Calculated properties

Mo2N3(010) surface [Cm, monoclinic], d_slab = 12.8 Å / DFT (PBEsol) (remark: doubtful) / electron work function 4.18 eV
Ag4Ti [C2/m, monoclinic] / optB88-vdW / density of states within about 0.4 eV of the Fermi energy 0.789 states/eV per atom
Zr3NbN3 [Cmcm] / SG4 / density of states within about 0.4 eV of the Fermi energy 0.468 states/eV per atom
Zr5In [Cmmm], (100) surface, 8.8 Å film / r2SCAN meta-GGA / electron work function 3.83 eV